First-principles data

r2SCAN+U gives Mn2GeO6 (space group Cmmm, orthorhombic) an energy lowering from the most stable collinear to a spiral spin structure of 0.2 meV per magnetic atom, a turn angle per unit length of the magnetic spiral of 163 ° per nm, a spin-spiral wavelength λ of 22 Å and a deviation from collinearity of the nearest mutually rotated spins in the spin spiral of 47 degrees. r2SCAN+U gives CoLiSbO4 (space group P31m, trigonal) an energy lowering from the most stable collinear to a spiral spin structure of 0.0 meV per magnetic atom, a turn angle per unit length of the magnetic spiral of 0 ° per nm and a deviation from collinearity of the nearest mutually rotated spins in the spin spiral of 0.00 degrees. r2SCAN+rVV10 gives tolbachite (CuCl2) an energy lowering from the most stable collinear to a spiral spin structure of 0.8 meV per magnetic atom, a turn angle per unit length of the magnetic spiral of 249 ° per nm, a spin-spiral wavelength λ of 14 Å and a deviation from collinearity of the nearest mutually rotated spins in the spin spiral of 82 degrees. r2SCAN+U+rVV10 gives ZnCo2MnO4 (space group Pm) an energy lowering from the most stable collinear to a spiral spin structure of 2.9 meV per magnetic atom, a turn angle per unit length of the magnetic spiral of 270 ° per nm, a spin-spiral wavelength λ of 13 Å and a deviation from collinearity of the nearest mutually rotated spins in the spin spiral of 88 degrees. r2SCAN+U+rVV10 gives MnCoZn2O4 (space group Pc, monoclinic) an energy lowering from the most stable collinear to a spiral spin structure of 0.6 meV per magnetic atom. r2SCAN+U predicts that Fe2OF3 (space group Amm2, orthorhombic) has an energy lowering from the most stable collinear to a spiral spin structure of 6.8 meV per magnetic atom, a turn angle per unit length of the magnetic spiral of 320 ° per nm, a spin-spiral wavelength λ of 11 Å and a deviation from collinearity of the nearest mutually rotated spins in the spin spiral of 81 degrees.